Simulation summary

Si (space group Fd-3m), interstitial F at the perfect screw dislocation, Burgers vector 1/2⟨110⟩, line along ⟨110⟩, core structure: glide set, reconstructed with a double period, one defect per 15.4 Å of line
functional: HSE06 on r²SCAN geometries
remark: not checked against measurements
most stable charge state (at the core, Fermi level at mid-gap): 1 e
most stable charge state (in the bulk, Fermi level at mid-gap): 1 e
transition level above the bulk valence band (+1/0, at the core): 0.70 eV
transition level above the bulk valence band (+1/-1, in the bulk): 0.83 eV

the reaction SiHCl3* → SiHCl2* + Cl* on Ru/Si-terminated CsCl-type RuSi(110) precovered with 3.1 PF3 per nm², 0.97 nm² cell
functional: optB88-vdW//rev-vdW-DF2
remark: the same calculation in rev-vdW-DF2 missed its lab check on clean surfaces' barriers; the path may rise further; only an estimate, as no saddle converged
activation barrier from the adsorbed reactant: 0.58 eV
reverse activation barrier from the separately adsorbed products: 1.13 eV
energy of the transition state relative to the gas-phase reactant: -0.04 eV